DFT results

uncovered Ru(0001) compared with a SiOCH surrogate, methylated amorphous SiO2 carrying 2.8 Si-bound CH3 and 1.4 OH per nm², initial uptake of bis(acetylacetonato)dicarbonylruthenium with no inhibitor, 10 Pa precursor partial pressure by transition-state theory on r²SCAN+rVV10 (no better than guessing on published processes) (remark: this method missed its lab check on sticking probabilities; first steps on ideal surfaces, not a film's selectivity; one patch of a glass that a learned potential made; the slab may have a lower form; this approach missed its lab check on selectivity; uptake on Ru(0001) may be too high) => log10[uptake rate on Ru(0001) / uptake rate on SiOCH] at 250 °C 10.6, log10[uptake rate on Ru(0001) / uptake rate on SiOCH] at 350 °C 10.0
W [Im-3m], substitutional S (W site) at the 1/2⟨111⟩ dislocation of edge character, slip vector 1/2⟨111⟩ on (110), line sense along ⟨112⟩, one defect per 7.7 Å of dislocation length by r²SCAN on PBEsol geometries (remark: this method missed its lab check) => dislocation binding energy Eb (Eb > 0 means attraction) 2.49 eV
Hf3As2 [Pnma], structure optimized with r2SCAN, axes chosen so that a > c > b by r²SCAN with spin–orbit coupling => a-axis ρ₀λ figure of merit in the constant-mean-free-path approximation 39.7 ×10⁻¹⁶ Ω m², resistivity–mean free path product for transport along b, constant-λ approximation 36.4 ×10⁻¹⁶ Ω m², ρλ along the c axis at constant λ 32.4 ×10⁻¹⁶ Ω m², ρλ (constant λ, from direction-averaged σ) 35.9 ×10⁻¹⁶ Ω m²
amorphous In-Ga oxide (In:Ga = 1:5), Ga atom (bonded to 5 O at 1.84 to 2.17 Å), defect-free, quenched sample 1 by r²SCAN with semicore states (remark: such values missed their lab check; a learned potential made the glass; the sign means little, as η is near 1) => ⁷¹Ga C_Q -27.4 MHz